{"formula": "CaPSe3", "sg": "No. 14", "case": "(100)-oriented surface, 11.3-Å-thick slab", "xc": "r²SCAN", "conduction band minimum below the vacuum level [eV]": 3.34}
{"formula": "ZrSnS4", "sg": "No. 31", "case": "two-dimensional crystal, number of layers: 2", "xc": "r2SCAN+SOC", "VBM depth below vacuum [eV]": 6.86}
{"formula": "Sn3SiGe", "sg": "R3m", "xc": "PET-OMAD-S (machine-learned potential)", "volume per atom [Å^3/atom]": 29.0}
{"formula": "Sc3RhNi2", "sg": "No. 123", "xc": "HSE06", "electronic density of states near the Fermi level (within about 0.2 eV) [states/eV per atom]": 0.412}
{"formula": "SnGe3O8", "sg": "No. 5", "case": "substitutional Bi on the Ge site (BiGe) (site 2 of 2), 1-in-6 replacement", "xc": "r2SCAN+D3(BJ)-ATM", "remark": "doubtful: it includes the strain energy of another functional's geometry", "substitution energy E_sub [eV]": 3.58}
{"formula": "Pb4S3Se", "sg": "No. 65", "case": "neutral missing Se atom (VSe), 32-atom supercell, referenced to the pure elements", "xc": "rVV10", "remark": "doubtful: it includes the strain energy of another functional's geometry", "E_f [eV]": 2.07}
{"formula": "Sr2CuO2Br", "sg": "No. 166", "case": "(11-20)-oriented surface, 4.0-Å-thick slab", "xc": "GGA-PBEsol", "VBM depth below vacuum [eV]": 3.26}
{"formula": "Ga4Al3P7", "sg": "Imm2", "case": "Si substituting for Ga (site 1 of 2), 1 in 8", "xc": "r2SCAN+D3(BJ)-ATM", "substitution energy E_sub [eV]": 1.60}
{"formula": "CuAl6", "sg": "I4/mmm", "case": "Ag substituting for Cu, 1 in 5", "xc": "r²SCAN", "electronic density of states near the Fermi level (within about 0.4 eV) [states/eV per atom]": 0.322}
{"formula": "HfZr4Se10", "sg": "No. 12", "case": "neutral missing Se atom (VSe) (site 3 of 5), 30-atom simulation cell", "xc": "optB88-vdW", "remark": "doubtful: the moment doesn't fit the electron count, so bands are partly filled on this k-mesh", "calculated maximum bandgap in the neighbourhood of the Fermi energy [eV]": 0.513, "calculated E_LUMO − E_HOMO [eV]": 0.000}
{"formula": "YMn2PN", "sg": "No. 63", "xc": "HSE06", "electronic density of states near the Fermi level (within about 0.2 eV) [states/eV per atom]": 0.275, "spin polarization near the Fermi level [%]": 11.72, "largest on-site spin moment [μ_B]": 3.247}
{"formula": "La3IrPd2Sn3", "sg": "No. 189", "case": "neutral La self-interstitial (La_i), 27-atom supercell, referenced to the pure elements", "xc": "GGA-PBEsol", "remark": "doubtful: the cell's symmetry or starting geometry may have kept it from a lower structure", "E_f [eV]": 5.09}